r2SCAN ΔSCF gives an O atom (of a hydroxyl; neighbours In at 2.32 Å (which has 6 O), In at 2.34 Å (6 O), In at 2.36 Å (6 O); H at 0.972 Å; 0.97 Å from the defect) at interstitial H (charge +1; as a hydroxyl; nearest metals In at 2.6 Å, In at 2.6 Å, In at 2.7 Å, In at 3.1 Å and In at 3.3 Å) in amorphous 3:1:2 indium-gallium-zinc oxide (remark: a learned potential made the glass; without the cell's charged background, about 0.2 eV higher per unit of positive charge) an O 1s XPS binding energy shift vs. the mean over O atoms in the defect-free film of 1.85 eV.
ωB97X-D3(BJ) predicts that the gas-phase reaction Si(OCH3)3(CH2CH2CH3) + HOSiH2OSiH2OH → Si(OCH3)2(CH2CH2CH3)(OSiH2OSiH2OH) + CH3OH (second reactant: a molecular model of a pair of neighbouring silanols; surface modeled: silica) has a new Si–O bond length in the first product of 1.62 Å, a MBO of the newly formed Si–O bond in product 1 of 1.17, a new H–O bond length in the first product of 0.98 Å, a MBO of the newly formed H–O bond in product 1 of 0.91, a net atomic charge on the first product's reaction-site Si from Hirshfeld population analysis of 0.53 e and a length of the newly formed H–O bond in the second product of 0.96 Å.
transition-state theory on rev-vdW-DF2//r2SCAN+rVV10 gives the reaction Ru(EtCp)2 → Ru(EtCp)* + EtCp* (Ru(EtCp)2 = bis(ethylcyclopentadienyl)ruthenium) at a full inhibitor layer of butylphosphonic acid (bound by BuPO3H2 → PC4H10O3* + ½ H2; 5.9 per nm²), less one molecule per cell, on bare Mo(110) (1.54 nm² cell, gas at 10 Pa) (remark: not checked against measurements; a surface atom is drawn up, over an unknown barrier; from a constrained structure, not a true saddle; its electronic state is in doubt; the reference layer relaxed to a lower form; with estimated vibrations) a log10 of the surface reaction rate constant relative to the adsorbed state, k in s⁻¹, T = 250 °C of -71.9.
PBEsol gives wurtzite GaN with B on 16.7% of the cation sites ((0001) film at -1% biaxial strain, one quasi-random Ga40B8N48 cell, single domain) (remark: the same calculation in r2SCAN+rVV10 missed its lab check; functionals disagree widely) a piezoelectric modulus d33,f of a laterally clamped film along the surface normal of -0.37 pm/V.
ωB97X-D3(BJ) predicts that gaseous SeCl(OiPr)⁻ (doublet, anion of: chloro(isopropoxo)selenium) has a zero-point energy of 2.681 eV.
r2SCAN+rVV10//rev-vdW-DF2 gives CHCHCH adsorbed at the (011) face of IrSi with Si termination (axis convention b < a < c) (remark: the same calculation in rev-vdW-DF2 missed its lab check) an E_form using CH4 gas and H2 gas as references of 3.04 eV.
optB88-vdW//r2SCAN+rVV10 predicts that the reaction C6H11O* + H2 → C6H12O + H* at a full inhibitor layer of 3-hexyne (bound by hexyne + H* → C6H11*; 2.8 per nm²) on Cu2O(100) with a bridging OH density of 5.6 nm⁻², as a model of the native oxide on Cu (1.43 nm² cell) (remark: r2SCAN+rVV10 missed its lab check on layers' densities and losses; an unconfirmed saddle) has an activation barrier from the adsorbed state of 1.07 eV and a TS energy relative to separated reactants of 1.00 eV.
DD-PBE0 on HSE06 geometries predicts that Al replacing Zr (AlZr) in baddeleyite (ZrO2) (charge 0, spin 1/2, about C1 symmetry, nucleus: O with 3 Zr at 2.05 to 2.20 Å, 2.77 Å from the atom with the most spin) (remark: a lower, rearranged state exists) has a Fermi contact hyperfine coupling a_iso of ¹⁷O of -7.98 MHz, a uniaxial hyperfine constant b of the oxygen-17 nucleus (A∥ = a + 2b) of -7.20 MHz and a net spin within the atom's Voronoi cell of 0.040 electrons.
transition-state theory on rev-vdW-DF2//r2SCAN+rVV10 gives the reaction Ge-H* + GeH4 → Ge-GeH3* + H2 on Si0.5Ge0.5(100)-(2×1) with the dangling bond of each dimer atom saturated by one H (1.22 nm² cell, gas at 10 Pa) (remark: not checked against measurements; one random arrangement of the alloy) a log10 of the rate coefficient for desorption of the gaseous product in s⁻¹ at 250 °C of 11.0.
B2GP-PLYP-D3(BJ)//ωB97X-D3(BJ) predicts that the gas-phase dissociative ionization e⁻ + MgCl(OMe) → Mg(OMe)⁺ + Cl + 2 e⁻ (remark: not checked against measurements) has a thermochemical threshold Eth(0 K) of 12.11 eV.
r2SCAN on r2SCAN+rVV10 geometries gives one HCl molecule in Si28B6P4O75 glass (a borophosphosilicate with Si, B and P in the atomic proportions 14:3:2) (at one cell's lowest site, centred 2.84 Å from the nearest atom of the undisturbed glass, closest contact H to O 1.65 Å) (remark: not checked against measurements; the glass is a bond-switching model; for the intact gas, which may also react with the glass) a binding energy of the dissolved species in the host (free gas as zero, negative if bound) of -0.30 eV.
optB86b-vdW gives an R-type BN homobilayer with Ab Bc stacking (at +4% biaxial strain, sites lettered from the bottom, anions in capitals) (remark: not checked against measurements) a Δφ (electrostatic potential in vacuum, above minus below) of 170.8 mV, a rigid-layer shear mode frequency of 37.9 cm⁻¹, a LB mode frequency (rigid-layer approximation) of 87.8 cm⁻¹ and an interlayer electrostatic potential difference (top minus bottom, averaged over each layer's atoms) of 165.6 mV.
ωB97M-V without VV10//ωB97X-D3(BJ) predicts that gaseous HOBr (name: hypobromous acid) has an electric dipole moment of 1.43 D.
LDA on r2SCAN+rVV10 geometries gives Y_Hf–V_O complex at the 180° (010) domain wall in orthorhombic Pca2_1 Hf0.5Zr0.5O2 (with the tetragonal pattern kept and the polar layers in register, cations ordered in planes that alternate along c, charge +1, defect at (0, 0, 0) and (-0.25, -0.25, -0.25) of the non-polar parent's cell, 3-fold O site, one defect per 53 Å² of wall) (remark: not checked against measurements; uncorrected for its images' field, which can attract the wall; the defect changes its form as the wall passes) a magnitude of the defect energy difference between the two domains of 0.109 eV.
PBEsol + Boltzmann transport predicts that 211 MAX phase Ta2AlC (remark: the same calculation in r2SCAN missed its lab check) has a phonon-limited electrical resistivity along a at 373 K of 12.8 μΩ-cm, a ρph along the c axis at 373 K of 62.9 μΩ-cm and a phonon-limited electrical resistivity at 373 K, averaged over directions of 17.5 μΩ-cm.
TASK gives an O vacancy near the interface of amorphous Al2O3 on amorphous InGaZnO4 (1.6 Å into the amorphous InGaZnO4 from interface 2) (remark: one site in one model; shallow levels aren't counted; includes a wider rearrangement of the stack; a lower structure may be missing) a stable charge state at the a-InGaZnO4 VBM of 2 e and a charge state of lowest formation energy at the conduction band minimum of amorphous InGaZnO4 of 0.00 e.
B2GP-PLYP-D3(BJ)//ωB97X-D3(BJ) gives the gas-phase ion-pair formation e⁻ + Si(NEt2)(OMe)3 → Si(NEt2)(OMe)2⁺ + OCH3⁻ + e⁻ (remark: not checked against measurements) a thermochemical threshold Eth(0 K) of 9.15 eV.
PBEsol on r2SCAN+rVV10 geometries predicts that a (001)-oriented SrTiO3/BaZrO3 perovskite superlattice (1 and 1 cation planes in turn, stress-free, space group Pc, pseudocubic axes a ≤ b) (remark: not checked against measurements) has an a-axis Born effective charge averaged over the Sr atoms of 2.54 e, a mean Born effective charge Z*bb of Sr of 2.54 e, a mean Z*cc(Sr) of 2.65 e, an a-axis Born effective charge averaged over the Ba atoms of 2.74 e, a mean Born effective charge Z*bb of Ba of 2.74 e and a mean Z*cc(Ba) of 2.74 e.
ωB97M(2)//PBE0-D3(BJ) gives the gas-phase reaction Cu(NH2) → Cu + NH2 (remark: not checked against measurements) a bond dissociation enthalpy at 298 K of 264.9 kJ/mol.
optB88-vdW//rev-vdW-DF2 predicts that IrCl(CO)2* dissociation to IrCl(CO)* + CO* on CO-precovered Ir(111) (3.9 CO nm⁻²) (1.03 nm² cell) (remark: this method puts whole depositions too far uphill) has a reaction energy E_rxn, non-interacting separate adsorbates of -0.09 eV.
a mean-field microkinetic model on rev-vdW-DF2 (worse than guessing on published processes) gives the Ni(acac)2/purge/Al(C2H5)3/purge sequence for thermal NiAl ALD on the Al/Ni-terminated NiAl(110) substrate (doses: 10 Pa for 2 s then 100 Pa for 10 s, with 5 s purges, acac: acetylacetonate) (remark: this model missed its lab check; the model has no sink for the precursor's carbon, so any that stays limits growth; no growth of NiAl, with solid Al2O3 favoured; that may be false, as this functional puts deposition too far uphill) a net growth per cycle of aluminum at a deposition temperature of 300 °C of 0.14 atoms/nm² and a net growth per cycle of nickel at a deposition temperature of 300 °C of 0.091 atoms/nm².
r2SCAN predicts that a Zn atom (bonded to 5 O; 3.52 Å from the defect) at an O vacancy holding one H (charge -1; as H on metal; the missing O was bonded to 2 In and 2 Ga; nearest metals Ga at 2.0 Å, In at 2.1 Å, In at 2.2 Å, Ga at 2.2 Å and In at 3.5 Å) in amorphous 3:2:1 indium-gallium-zinc oxide (remark: such values missed their lab check; a learned potential made the glass; metals trap two of the electrons, and in HSE06 such forms are almost never as stable as charge +1) has a ⁶⁷Zn NQCC (C_Q) of -12.7 MHz and a quadrupolar asymmetry parameter ηQ of 0.74.
r2SCAN predicts that a Ga atom (bonded to 4 O; 3.76 Å from the defect) at an O vacancy holding one H (charge +1; as H on metal; the missing O was bonded to 2 In, 1 Ga and 1 Zn; nearest metals In at 2.1 Å, Zn at 2.2 Å, Ga at 2.2 Å, In at 2.8 Å and Ga at 3.3 Å) in a-InGaZnO4 model prepared by cooling at 3 K/ps (remark: not checked against measurements; a learned potential made the glass; includes a lasting rearrangement of the glass; without the cell's charged background, about 0.2 eV higher per unit of positive charge; with the core hole its sign may differ) has an initial-state gallium 1s core-electron binding energy minus its mean value in the film without defects of 0.01 eV and a ΔEB(Ga 1s, initial state) with respect to the same site in the defect-free cell of -0.07 eV.
ωB97M-V//ωB97X-D3(BJ) gives O-atom loss on electron ionization of gaseous IrO2(OH)2 (products: IrO(OH)2⁺ + O + 2 e⁻) (remark: not checked against measurements) a thermochemical threshold Eth(0 K) of 12.27 eV.